First-principles data

compound  space group  method  remark  result
tetragonal intermetallic PtCu4  I4/m, #87  r²SCAN  -  volume 12.3 Å³/atom
ZnGa2SnP4  I-42m  r²SCAN  -  net magnetization 0.00 Bohr magnetons per atom
cubic Ca6Sn2NH  Fm-3m, #225  r²SCAN  -  bulk elastic modulus 46 GPa
cubic Ag3Sn2Ge3As6  I-43m, #217  r²SCAN  -  bulk elastic modulus 60 GPa
rhombohedral thallium dysprosium selenide TlDySe2  R-3m, #166  r²SCAN+rVV10  -  bulk elastic modulus 47 GPa
monoclinic aluminum chromium vanadium oxide AlCrV2O8  C2/m, #12  r²SCAN+U  -  shear modulus μ 70 GPa; Young's modulus E 174 GPa
Pd8O4BrCl7  P1  r²SCAN  -  volume 20.1 Å³/atom
hexagonal thulium monosulfide (TmS)  P63/mmc, #194  r²SCAN  4f moments left out  net magnetization 0.00 Bohr magnetons per atom
SrGd2ThAs4  P2/c  r²SCAN  the magnetic order is undecided  net magnetization 0.00 Bohr magnetons per atom
SrTaS3  Pnma  r²SCAN, from the Fermi surface  -  mean intraband plasma frequency 1.78 eV
orthorhombic cesium barium copper oxide CsBaCuO2  Pnma, #62  r²SCAN+U  -  density 5.41 g/cm3; signed distance to the hull of all other phases (positive above) 5 meV/atom
orthorhombic beryllium gallium oxide BeGa2O4  Pnma, #62  HSE  -  computed electronic band gap 4.93 eV